Simulation summary

Compound  Space group  System  Method  Remark  Highest-frequency Γ mode without LO–TO splitting [cm^-1]
rhombohedral IrRbS2  #166  -  SOGGA  without LO-TO splitting  346
orthorhombic molybdenum trisulfide (MoS3)  #74  -  GGA-PBEsol  without LO-TO splitting  466
cubic perovskite cesium cadmium chloride  -  -  r²SCAN  without LO-TO splitting  235
tetragonal Al3Pt2Mo2Ti  #99  -  GGA-PBEsol  without LO-TO splitting  365
hexagonal Ga2FeSi  #194  -  r²SCAN  without LO-TO splitting  380
trigonal AlGa4InSb6  #156  -  MACE-MPA-0 (machine-learned potential)  without LO-TO splitting  281
hexagonal Ge2Si3  #194  -  PET-OMat-S (machine-learned potential)  without LO-TO splitting  384
tetragonal manganese disilicide (MnSi2)  #123  -  GGA-PBEsol  without LO-TO splitting  485
cubic CoTa  #221  -  GGA-PBEsol  not the ground state; without LO-TO splitting  178
monoclinic Ga2Sb2Te5Se  #8  -  PET-OMat-S+D3(BJ) (machine-learned potential)  without LO-TO splitting  242
tetragonal SnAlCuSe4  #82  +2% biaxial (001) strain at constant perpendicular cell length  GGA-PBEsol  without LO-TO splitting  333
cubic AlCuNiNb  #216  -  MACE-MPA-0 (machine-learned potential)  without LO-TO splitting  279